First-principles data

When an O atom (bonded to N and Ga of the surface; accepting an H bond from N) of reacted atomic O (turned into H2NO (with NH2 from the slab, on Ga)) on GaN(10-10) with one NH2 adsorbed at each top-layer Ga site and one H at each top-layer N site (surface coverage 1.01 nm⁻²) is calculated with r²SCAN+rVV10 (remark: other products may be lower), the oxygen–nitrogen bond distance to the surface is 1.45 Å, the oxygen–gallium bond distance to the surface is 1.85 Å, the hydrogen-bond distance to the H of the donor N–H group is 2.18 Å and the vertical offset Δz from the highest non-H atom of the pre-adsorption surface is 0.0 Å.